| crystal | space group | case | theory | remark | result |
|---|---|---|---|---|---|
| Pd3PtMg2 | Cmmm, No. 65 | - | PET-OMAD-S (machine-learned potential) | - | bulk modulus B 137 GPa |
| NbS | P-3m1 | Cd substituting for Nb, 1 in 18 | GFN1-xTB (tight binding) | doubtful: it relaxed to a cell whose proportions differ from the given one's by over 8% | near-Fermi-level density of states (DOS, window half-width ≈ 0.4 eV) 1.486 states/eV per atom |
| Sb2SeTe2 | C2/m | sheet, 2 layers | r2SCAN+D3(BJ) | - | E_vac − E_CBM 4.5 eV |
| CuCa4 | P-1, No. 2 | Li substituting for Cu (LiCu), 1 out of 6 | PET-OMAD-S (machine-learned potential) | doubtful | substitutional energy 0.4 eV |
| PtRhW | Imm2, No. 44 | - | TM | doubtful: it includes the strain energy of another functional's geometry | E_form -0.3 eV atom⁻¹ |
| V4C3 | R-3m, No. 166 | - | SevenNet-0 (machine-learned potential) | - | average volume per atom 10 Å³ per atom |
| TaNbMoAl9 | Fmm2 | neutral H interstitial, 36-atom cell | SOGGA | - | near-Fermi-level density of states (DOS, window half-width ≈ 0.4 eV) 0.331 states/eV per atom |
| SnGe3Si10 | R3m, No. 160 | C substituting for Si (CSi) (site 7 of 10), 1 out of 30 | r2SCAN | - | substitutional energy 1.7 eV |